Calculated properties

Task: estimate the r2SCAN result for O7Ti2Y2 (C2/m).
Answer: highest polar longitudinal frequency 933 cm-1

Task: estimate the r2SCAN result for Mg2N4SiSn (I-42m).
Answer: strongest infrared line 732 cm-1, strongest infrared line's intensity 2775 km/mol, total infrared intensity 7670 km/mol and highest polar longitudinal frequency 864 cm-1

Q: What does HSE06 give for MnTa2O6 (Pbcn)?
A: The electronic permittivity is 4.39, the refractive index is 2.09, the birefringence is 0.071, the reflectance below the gap is 0.125 and the electronic polarisability is 13.5 Å³ per formula unit.
Measurements on it find a size of the birefringence of 0.15 (manganotantalite, single crystal, at 589 nm).

Task: estimate the HSE06 + spin-orbit coupling result for Ag2CuPTe4 (I-4).
Answer: undoped carriers of each sign (300 K) 5e+15 per cm³, undoped carriers of each sign (600 K) 7e+17 per cm³ and undoped carriers of each sign (900 K) 5.6e+18 per cm³